Simulation summary

Crystal & Symmetry & System & Theory & Result \\
\hline
monoclinic GeSi₃O₈ & #10 & neutral silicon-site vacancy (V_Si) (site 1 of 2), 48-atom cell, from the pure elements & MACE-MPA-0 (machine-learned potential) & defect formation enthalpy ΔH_f 13.16 eV \\
monoclinic In₆SbAs₄P & #8 & - & GGA-PBE & theoretical electronic gap between occupied and empty levels 0.000 eV \\